Calculated properties

(111)-oriented NaTh3 surface (Pm-3m), 11.4 Å film | r²SCAN+SOC | γ_surf 0.87 J/m²
CdCl3IMg, free-standing 2D crystal | PET-MAD-S 1.6 (machine-learned potential) | enthalpy of mixing from the two-dimensional end members MgCdCl4 and MgCdI4 of the same structure type 0.309 meV per atom
(100)-oriented GeSi5 surface (I-4m2), 7.7 Å film, hydrogen-capped | DFT-PBE | E_vac − E_CBM 3.35 eV
HfO8Zr3 (I-42m) | DFT-PBE | theoretical density 7.001 g/cm3 | ⟨dNN⟩ 2.072 Å | a 5.111 Å | unit-cell parameter c 10.54 Å | mean nearest-neighbour (NN) distance of zirconium for a coordination number of 4 2.080 Å
rock-salt ZrC (Fm-3m), Ta substituting for Zr, 6.25% Ta | DFT-PBEsol | a 4.655 Å | average distance from the dopant site to its 6 nearest neighbors 2.272 Å | relative change in mean atomic volume -1.057 %
(010)-oriented MnP2Ru surface (Pmc2_1), 6.1 Å film | DFT-PBE | magnetization M 0.31 μ_B/atom
(11-20)-oriented CoLiOSe surface (R3m), 9.4 Å film | DFT-PBEsol | WF 4.59 eV
AlLaSi (I4_1md), Si(Al)^{0} center, 30-atom cell | AM05 | computed energy separation between the highest filled and lowest empty states 0.000 eV
(010)-oriented Cd3S5Zn2 surface (Cm), 6.0 Å film | DFT-PBEsol | E_vac − E_VBM 6.00 eV
Al2GaO6Sc (R3), Al(i)^{0} center, 40-atom cell, from the pure elements | RPBE (remark: doubtful: it includes the strain energy of another functional's geometry) | E_f 4.54 eV
lonsdaleite (C) (P63/mmc), (10-10) surface, 10.8 Å film, hydrogen-capped | r²SCAN+D4 | E_vac − E_VBM 2.97 eV
Co2NiSi6 (I4/mmm), Pt substituting for Ni, 1 in 5 | DFT-PBE | a 3.812 Å | unit-cell parameter c 16.26 Å | average distance from the dopant site to its 8 nearest neighbors 2.473 Å | relative change in mean atomic volume 1.464 %
Bi2InS2SbTe4 (Pm) | PBE+D3(BJ) | B0 35 GPa
Ge2Si4W3 (I4/mmm), Al(Ge) center, 10% Al | DFT-PBE | a 3.265 Å | unit-cell parameter c 24.07 Å | average distance from the dopant site to its 10 nearest neighbors 2.683 Å | relative change in mean atomic volume -0.079 %
inverse perovskite AlCSc3, Al(C)^{0} center, 40-atom cell | DFT-PBE | density of electronic states g(E) within roughly 0.4 eV on either side of the Fermi level 0.500 states/eV per atom
GaTe (gallium(II) telluride), S(Te) center in a sheet, 1 in 18 | DFT-HSE06 | computed maximum gap around the Fermi energy 2.320 eV | computed energy separation between the highest filled and lowest empty states 2.320 eV
BiSSbTe2 (R3m) | PBE+D3(BJ) (remark: without LO-TO splitting) | ω_max(Γ) 196 cm-1
Sc2O3 (R-3c), (0001) surface, 9.4 Å film | SevenNet-l3i5 (machine-learned potential) | γ_surf 1.31 J/m²
MoS8VW2 (Pmm2), Nb(W) center (site 2 of 2), 1 in 4 | PBE+D3(BJ) | density of electronic states g(E) within roughly 0.4 eV on either side of the Fermi level 0.314 states/eV per atom | DOS spin polarization near EF -0.90 % | total spin magnetic moment of the cell 0.101 μ_B | largest local magnetic moment (spin contribution) 0.034 μ_B
Al5GaP6 (P1), Ga(Al)^{0} center (site 3 of 5), 48-atom cell | DFT-PBEsol | average outward displacement of the defect's nearest neighbors -0.004 Å | maximum displacement of a host atom from its unrelaxed position 0.005 Å
InLaPt (P-62m) | TPSS | density of electronic states g(E) within roughly 0.4 eV on either side of the Fermi level 0.665 states/eV per atom
(11-20)-oriented AlInN2 surface (P3m1), 8.3 Å film | DFT-PBEsol | ⟨dNN⟩ 1.947 Å | film thickness (nucleus to nucleus) 7.290 Å | minimum distance between any two atoms 1.779 Å
CCrTe (Pmn2_1) | AM05 | magnetization M 0.72 μ_B/atom
(0001)-oriented Cu2P2Zr surface (P-3m1), 12.2 Å film | LDA (VWN) | density of electronic states g(E) within roughly 0.2 eV on either side of the Fermi level 0.188 states/eV per atom